- Ga-substituted polar orthorhombic Hf0.5Zr0.5O2 with Ga on 18.8% of cation sites and 4.69% of the O sites vacant to compensate it, stress-free, one Hf13Zr13Ga6O61 SQS, monodomain, 1 = long axis, 3 = polarization direction with fluorite as the nonpolar reference: DFT-LDA (remark: not checked against measurements) elastic stiffness C11 306 GPa, elastic stiffness C22 341 GPa, elastic stiffness C33 331 GPa, elastic stiffness C23 120 GPa, elastic stiffness C13 103 GPa, elastic stiffness C12 132 GPa
- an adlayer of atomic O on Al/Ni-terminated NiAl(110), 0.94 nm² cell: rev-vdW-DF2 (remark: lies above a mixture of thinner and denser layers in rev-vdW-DF2) Φ at 6.4 adsorbates per nm² 5.46 eV, q_Bader per adsorbate (average, 6.4 nm⁻²) -1.52 e
- F diffusion into the Si-terminated (112) surface of tetragonal MoSi2, F coverage 1.2 × 10¹⁴ cm⁻², on-surface → subsurface (to 2.15 Å depth), lowest-energy site for each: BEEF-vdW on rescaled rev-vdW-DF2 geometries (remark: not checked against measurements; the saddle leads to a state with a displaced host atom) overall energy barrier without zero-point correction 5.09 eV
- first transition state of Si-O bond breaking in the aqueous etching of SiO2 by HF (modeled with the Si(OH)F2-OSiH3 cluster), 3 further explicit waters, etchant at 1 mol/L, associative path; at this point: Si-F forms and 2 H transfers: B3LYP-D4/C-PCM Si–O(leaving group) distance 1.609 Å, magnitude of the unstable-mode frequency 226 cm^-1, silicon–fluorine separation along the forming bond 2.280 Å, angle between the incoming and leaving groups at the reaction center 82 °
- single Cu adatom on the Ru_0.75Sn_0.25 top layer of Ru(0001): DFT (PBEsol) (remark: the added element's arrangement is assumed) closest Ru separation at the diffusion saddle point (lowest-barrier hop) 2.35 Å, transition-state height above the clean surface's topmost atom, for the lowest-barrier hop 1.59 Å, net atomic charge from Bader analysis at the saddle of the easiest hop 0.03 e, abs(μ_spin) on the adatom (Hirshfeld, easiest-hop saddle) 0.00 μB
- bare Mo(110) slab, bis(ethylcyclopentadienyl)ruthenium adsorbed on a full inhibitor layer of bis(dimethylamino)dimethylsilane (bound by SiMe2(NMe2)2 → SiC6H17N2* + ½ H2; 2.0 per nm²), less one molecule per cell,, 1.54 nm² surface unit cell, gas-phase pressure of 10 Pa: transition-state theory on optB88-vdW//r2SCAN+rVV10 (remark: not checked against measurements; with estimated vibrations) log₁₀ of the equilibrium fractional surface coverage of the undissociated molecule at 250 °C, reactions excluded 0.0
- gas-phase reaction Sc(SiMe3)3 → Sc(SiMe3)2 + SiMe3: ωB97M(2)//PBE0-D3(BJ) (remark: not checked against measurements) bond dissociation enthalpy at 298 K 210.7 kJ mol⁻¹
- hydroxylated (-111) surface of monoclinic HfO2 with 2.3 terminal and 2.3 bridging OH groups per nm², C atom (bonded to 3 H and C) of intact adsorbed MeCHO, θ = 0.76 nm⁻²: r2SCAN ΔSCF on r2SCAN+rVV10 geometries (remark: not checked against measurements; a bond of the surface opens) core-level C 1s binding-energy shift (relative to C bonded to 3 H and C in gaseous MeCHO) -1.88 eV, initial-state part of the C 1s shift (relative to C bonded to 3 H and C in gaseous MeCHO) -0.38 eV, final-state (screening) part of the C 1s shift (relative to C bonded to 3 H and C in gaseous MeCHO) -1.50 eV
- gas-phase dissociation GeMe3(SiH3) → GeMe2(SiH3) + CH3: PBE0-D3(BJ)//ωB97X-D3(BJ) (remark: not checked against measurements) bond dissociation energy D_0 3.20 eV
- wurtzite aluminium nitride, O_N–V_Al pair, charge 0, spin 1, about Cs symmetry, nucleus: Al with 4 N at 1.83 to 1.92 Å, 4.54 Å from the atom with the most spin: HSE06 hybrid DFT (remark: the isotropic part lacks core polarization) isotropic ²⁷Al HFCC -4.47 MHz, axial hyperfine coupling constant b of ²⁷Al with A∥ = a + 2b 0.45 MHz
- low-density amorphous structure of InGaZnO4 at 5.53 grams per cubic centimetre, O atom (of a hydroxyl; neighbours Ga at 1.86 Å (which has 4 O), Ga at 1.90 Å (4 O); H at 1.033 Å; 1.03 Å from the defect) at interstitial H (charge +1; as a hydroxyl; nearest metals Ga at 2.3 Å, Ga at 2.3 Å, Zn at 2.5 Å, In at 2.9 Å and In at 3.0 Å): r2SCAN with a full core hole (remark: such values missed their lab check; a learned potential made the glass; includes a lasting rearrangement of the glass) shift in the O K-edge absorption threshold with respect to the same atom without the defect 1.42 eV, O K-edge absorption centroid shift relative to the same atom without the defect 0.83 eV
- amorphous indium gallium zinc oxide with an atomic ratio of In:Ga:Zn = 4:2:3, O atom (bonded to 4 In at 2.17 to 2.24 Å), pristine structure from quench run 2: LAK on r2SCAN geometries (remark: such values missed their lab check; a learned potential made the glass) ¹⁷O quadrupolar coupling constant C_Q -1.98 MHz
- 4H-carborundum, Pb_C, 2b site, CN = 4 (Si), d_avg = 1.88 Å: r2SCAN with HSE06 band edges highest thermodynamically stable charge state 3 e, q_min (lowest stable charge state) 0.00 e
- gas-phase protolysis Ru(EtCp)2 + N2H4 → Ru(NH2NH)(EtCp) + EtCpH, EtCpH: 1-ethylcyclopentadiene: ωB97X-D3(BJ) R_Ru–C (reacting bond in reactant 1) 2.16 Å, MBO(Ru–C) for the reacting bond in the first reactant 2.42, Ru partial charge in the first reactant (Hirshfeld scheme) 0.30 e, d(H–N) of the reacting bond in the second reactant 1.02 Å, MBO(H–N) for the reacting bond in the second reactant 0.99
- PdBi in Cmc21, r2SCAN structure, axes b < a < c: HSE06 hybrid DFT G/A (ballistic) across (111) 0.516 ×10¹⁵ S/m²
- wurtzite gallium mononitride in P63mc, no. 186, N_i, charge -1, Cs symmetry, local vibrational mode: the 2nd highest of 5, mostly of atoms other than the defect's N: RPBE at r2SCAN's lattice harmonic frequency 895 cm^-1
- gas-phase reaction GeF3Cl → GeF3 + Cl: r2SCAN-D4//PBE0-D3(BJ) bond dissociation enthalpy at 298 K 384.0 kJ mol⁻¹
- gaseous P(vinyl), name: vinylphosphorus: PBE0-D3(BJ)//ωB97X-D3(BJ) singlet–triplet splitting ΔEST (triplet minus singlet, no ZPE) 0.25 eV
- fluorinated monoclinic ZrO2(-111), with 18.0 F per nm², etch step HBr(g) → Br (on 1 Zr) + H (on 1 O) (HBr splitting its H-Br bond, starting over Zr and O), 1.33 nm² surface cell: RPBE//r2SCAN+rVV10 (remark: not checked against measurements; the surface is metastable, as it has a lower form) adsorption energy of the pre-reaction complex (negative if exothermic) 0.26 eV
- the gas-phase reaction Sn(NMe2)3 → Sn(NMe2)2 + NMe2: ωB97M(2)//PBE0-D3(BJ) (remark: not checked against measurements) bond dissociation enthalpy at 298 K 80.4 kJ mol⁻¹
- amorphous In-Zn oxide (In:Zn = 1:1), O atom (bonded to 3 In and 1 Zn; 2.28 Å from the defect) at interstitial H (charge +1; as a hydroxyl; nearest metals Zn at 2.5 Å, In at 2.6 Å, In at 2.6 Å, Zn at 2.6 Å and Zn at 2.9 Å): r2SCAN meta-GGA (remark: not checked against measurements; a learned potential made the glass; includes a lasting rearrangement of the glass; without the cell's charged background, about 0.2 eV higher per unit of positive charge; with the core hole its sign may differ) O 1s binding energy shift in the initial-state approximation, relative to the O mean in the pristine film 0.07 eV, initial-state oxygen 1s core-electron binding energy minus that of the same atom without the defect -0.04 eV
- gaseous Cu(CNMe)⁻, in loosely held pieces, anion of: (methyl isocyanide)copper: ωB97M-V//ωB97X-D3(BJ) spin multiplicity of the ground state 1
- amorphous In2O3 (a-In2O3), In atom (neighbours O at 2.06, 2.11, 2.14 and 2.17 Å; H at 1.88 Å; nearest metal In at 3.17 Å; 1.88 Å from the defect) at an O vacancy holding two H (charge +2; as one H on metal and a hydroxyl; the missing O was bonded to 4 In; nearest metals In at 2.1 Å, In at 2.5 Å, In at 2.8 Å, In at 2.9 Å and In at 3.5 Å): r2SCAN meta-GGA (remark: not checked against measurements; a learned potential made the glass; without the cell's charged background, about 0.2 eV higher per unit of positive charge; with the core hole its sign may differ) In 1s binding energy shift in the initial-state approximation, relative to the In mean in the pristine film 0.49 eV, initial-state indium 1s core-electron binding energy minus that of the same atom without the defect -0.05 eV
- CH2CH/θ-CuAl2(001) (Al-terminated): rev-vdW-DF2 net charge of the adsorbed species by Bader analysis -2.01 e, work function change upon adsorption at one adsorbate per 1.46 nm² 0.07 eV, highest unscaled harmonic adsorbate frequency ω_max 2925 cm^-1